interstitial H near the monoclinic ZrO₂(001)/amorphous SiO₂ interface (1.5 Å into amorphous SiO₂ from interface 1, bonded to 1 O at charge +1 and to 1 Si at charge -1, EF at the VBM of monoclinic ZrO₂, H₂ molecule reference) was studied in HISS (remark: one site in one model; the H stays a proton, with its electrons on the stack's own atoms; not checked against measurements), where its formation energy (charge 0) equals 1.33 eV.
Within HSE06 on r2SCAN+rVV10 geometries, Ca/Ti co-substituted AlN in the layered hexagonal phase, kept flat, with cation-site fractions of 8.33% and 8.33%, respectively (lattice-matched in plane to wurtzite (0001), biaxially strained by +1%, one SQS supercell (Al₄₀Ca₄Ti₄N₄₈)) (remark: this method missed its lab check) is found to have a calculated band gap (counting any defect levels) of 2.14 eV.
Within LAK on r2SCAN geometries, an O atom (bonded to 4 Zn at 1.96 to 2.08 Å) (the higher in coupling of 2 such) in a-InZnO (In:Zn = 1:5) (quenched structure 5, no defects) (remark: such values missed their lab check; a learned potential made the glass) is found to have a quadrupole coupling C_Q of ¹⁷O of -2.07 MHz.
Within DFT-HSE06, the N-decorated V_O near the interface between SiO₂ and GaN(1-100) (depth in a-SiO₂ = 0.7 Å, relative to interface 1) (remark: one site in one model; the defect moves or rebonds away from this site; this method missed its lab check) is found to have an isotropic N-14 hyperfine coupling of the atom with the most spin (charge state +2) of 49.0 MHz.
Within PBEsol at r2SCAN's lattice, interstitial H in Cu2O (Pn-3m) (charge +1, Cs symmetry) (remark: the structure may be metastable in r2SCAN) is found to have a bond length H-O (at the defect) of 0.994 Å and a distance H···O (to the nearest acceptor that the defect's H faces) of 2.34 Å.
the reaction Rh(CH2CHCH2)(CH2CHCH)* → Rh(CH2CHCH2)* + CH2CHCH* on Al/Rh-terminated RhAl(110) precovered with 11.9 Al per nm² (1.01 nm² cell) was studied in rev-vdW-DF2 (remark: this method missed its lab check on clean surfaces' barriers; DFT didn't follow the whole path), where its activation barrier from the adsorbed reactant equals 0.30 eV and its reverse activation barrier from the separately adsorbed products equals 1.59 eV.
Within HSE06 on r2SCAN geometries, a Zn atom (neighbours O at 1.90, 2.00, 2.02 and 2.09 Å; nearest metal Zn at 2.80 Å; 4.15 Å from the defect) at an O vacancy holding two H (charge +1; as H2; the missing O was bonded to 2 Ga and 2 Zn; nearest metals Ga at 2.2 Å, Ga at 2.3 Å, Zn at 2.3 Å, Zn at 2.4 Å and Zn at 3.4 Å) in a-GaZnO (Ga:Zn = 2:1) (remark: a learned potential made the glass; this form is never the stable one in HSE06) is found to have a net s spin on the atom (in its PAW sphere) of 0.002 electrons, a net p spin on the atom (in its PAW sphere) of 0.001 electrons and a net d spin on the atom (in its PAW sphere) of 0.001 electrons.
Within r2SCAN-D4/SMD//B3LYP-D4, the aqueous cleavage of the Si-O bond of SiH3-OH by acid hydrolysis with H3O⁺ (3 further explicit waters, etchant at 1 mol/L, associative path) (remark: this method missed its lab check; probably too high, as the hydronium must stay beside the bond) is found to have a Gibbs energy of the reactant complex relative to the separated reactants (25 °C) of 23.4 kJ/mol, a Gibbs energy of the intermediate relative to the separated reactants (adduct, 25 °C) of 47.8 kJ/mol and a Gibbs energy of the product complex relative to the separated reactants (25 °C) of 23.9 kJ/mol.
Within HISS, Se_O in B4 ZnO (net magnetization 0 μB (q = +2), 1 μB (q = +1)) (remark: one vibration describes it poorly; from an extrapolated curve; such values missed their lab check) is found to have a Huang Rhys factor (charge +2, from the geometry of charge +1) of 38 and a Huang Rhys factor (charge +1, from the geometry of charge +2) of 87.
Within DFT-HSE06, W_Hf-Hᵢ in HfZrO₄ (Pc) (polar orthorhombic phase, Hf and Zr in alternate (001) planes, charge -2, spin 1/2, about C1 symmetry, nucleus: Zr with 7 O at 2.03 to 2.35 Å, 3.76 Å from the atom with the most spin) (remark: not checked against measurements) is found to have a quadrupole coupling eQVzz/h of ⁹¹Zr of 25.8 MHz and a field-gradient asymmetry η of 0.70.
Within r2SCAN ΔSCF on r2SCAN+rVV10 geometries, a C atom (in a molecule with no bond to the surface; bonded to 3 H and N; C-N 1.44 Å; one of 8 alike) of intact adsorbed Ta(NMe2)5 on bare NiAl(110) (coverage 1.08 per nm²) (remark: its lab check passed, but had no case like this) is found to have a core-level C 1s binding energy (from the Fermi level, calibrated to one measured line) of 284.75 eV.
Decohesion between adjacent (10-11) planes in Sc (P6₃/mmc) (interlayer spacing 2.10 Å at the cleavage plane) was studied in DFT-r2SCAN (remark: a lower, probably false magnetic state was set aside), where its density of broken bonds equals 35.4 per nm² and its longitudinal elastic stiffness along the plane's normal equals 90 GPa.
the gas-phase dissociation Y(NH2)(OEt)2 → Y(NH2)(OEt) + OEt was studied in CCSD(T)//ωB97X-D3(BJ) (remark: not checked against measurements; a structure keeps a stray imaginary mode), where its bond dissociation energy at 0 K equals 4.91 eV.
Ca_Al-Ge_Al in wurtzite AlN (P6₃mc) (charge 0, atom: N with 1 Ge at 1.81 Å, 2 Al at 1.85 to 1.87 Å and 1 Ca at 2.22 Å, 1.8 Å from the defect) was studied in DFT-r2SCAN, where its Bader charge of N (ground state) equals -2.05 e and its change in the Bader charge of N (from the perfect crystal) equals 0.36 e.
Within ωB97M-V//ωB97X-D3(BJ), the gas-phase dissociation MoF5(hmds) → MoF4(hmds) + F (hmds: bis(trimethylsilyl)amido) (remark: not checked against measurements) is found to have a bond dissociation energy at 0 K of 3.20 eV.
Pt on Ta's site in Aurivillius-phase SrBi2Ta2O9 (Cmc21) was studied in DFT-HSE06, where its distance from the Pt atom to its nearest neighbour, O (charge +5) equals 1.90 Å, its displacement of the Pt atom from the lattice site (charge +5) equals 0.15 Å, its distance from the Pt atom to its nearest neighbour, O (charge +4) equals 1.83 Å, its displacement of the Pt atom from the lattice site (charge +4) equals 0.15 Å, its distance from the Pt atom to its nearest neighbour, O (charge +1) equals 1.81 Å and its displacement of the Pt atom from the lattice site (charge +1) equals 0.11 Å.